## MoReS<sub>4</sub>, ultrathin sheet, ε<sub>xx</sub> = +1%, other strain components zero, x ∥ shortest lattice vector
GGA-PBEsol results
average DOS within approximately ±0.2 eV of the Fermi level: 0.525 states/eV per atom
energy relative to the unstrained structure: 0.985 meV per atom
uniaxial stress (tension positive): 1.004 N/m

## Cu<sub>3</sub>Al (Pmmn), -1% biaxial strain parallel to (001)
r²SCAN results
average DOS within approximately ±0.2 eV of the Fermi level: 0.301 states/eV per atom
energy relative to the unstrained structure: 2.048 meV per atom
half-trace of the in-plane stress tensor (compression negative): -2.621 GPa

## δ-NbN, under 3 GPa pressure
GGA-PBEsol results
average DOS within approximately ±0.2 eV of the Fermi level: 0.467 states/eV per atom

## AuAl (Cmmm)
r2SCAN+D3(BJ) results
average DOS within approximately ±0.2 eV of the Fermi level: 0.195 states/eV per atom
⟨v<sub>F</sub>⟩: 13.68 10⁵ m/s

## Hf<sub>2</sub>RuNi (P4/mmm), -1% biaxial strain parallel to (001)
GGA-PBE results
remark: doubtful: the k-mesh, or the interpolation on it, may be too coarse
average DOS within approximately ±0.2 eV of the Fermi level: 0.701 states/eV per atom

## BaCd<sub>2</sub>S<sub>3</sub> (Cmmm)
GGA-PBEsol results
average DOS within approximately ±0.2 eV of the Fermi level: 0.114 states/eV per atom

## CdBi<sub>2</sub> (I4<sub>1</sub>22)
revPBE results
remark: doubtful
average DOS within approximately ±0.2 eV of the Fermi level: 0.109 states/eV per atom

## In<sub>2</sub>Ga<sub>2</sub>N<sub>3</sub>As (P3m1), under 3 GPa pressure
PBE+D3(BJ) results
remark: doubtful: the k-mesh, or the interpolation on it, may be too coarse
average DOS within approximately ±0.2 eV of the Fermi level: 0.220 states/eV per atom

## Ti<sub>2</sub>NbCN<sub>2</sub> (P-3m1), -1.5% biaxial strain parallel to (0001)
GGA-PBE results
remark: doubtful: the k-mesh, or the interpolation on it, may be too coarse
average DOS within approximately ±0.2 eV of the Fermi level: 0.361 states/eV per atom

## TiMoTe<sub>4</sub> (P-6m2), applied [1-100]–[11-20] shear of +2.25%
r²SCAN results
average DOS within approximately ±0.2 eV of the Fermi level: 0.236 states/eV per atom

## Li<sub>3</sub>Ag (Fm-3m)
DFT-LDA results
average DOS within approximately ±0.2 eV of the Fermi level: 0.379 states/eV per atom
⟨v<sub>F</sub>⟩: 7.321 10⁵ m/s

## fluorite-type CoSi<sub>2</sub>, (001) in-plane biaxial strain of +1%, no out-of-plane cell relaxation
revPBE results
average DOS within approximately ±0.2 eV of the Fermi level: 0.363 states/eV per atom
⟨v<sub>F</sub>⟩: 7.196 10⁵ m/s
energy relative to the unstrained structure: 2.952 meV per atom
half-trace of the in-plane stress tensor (compression negative): 3.580 GPa

## BiCrO3 (P4mm)
DFT-LDA results
remark: not the ground state; doubtful
average DOS within approximately ±0.2 eV of the Fermi level: 0.105 states/eV per atom
spin polarisation in the vicinity of the Fermi level: 81.38 %

## SrTiNi2Bi2 (R3m), +1.6% biaxial strain in the (0001) plane
DFT-LDA results
remark: doubtful
average DOS within approximately ±0.2 eV of the Fermi level: 0.194 states/eV per atom

## TaNb<sub>3</sub>As<sub>2</sub>P<sub>2</sub> (Pmm2), -1.2% strain applied along the [001] axis
optB88-vdW results
average DOS within approximately ±0.2 eV of the Fermi level: 0.171 states/eV per atom

## ordered Hf<sub>0.5</sub>Zr<sub>0.5</sub> (P-6m2), under 6 GPa pressure
r2SCAN+SOC results
average DOS within approximately ±0.2 eV of the Fermi level: 0.735 states/eV per atom
⟨v<sub>F</sub>⟩: 3.553 10⁵ m/s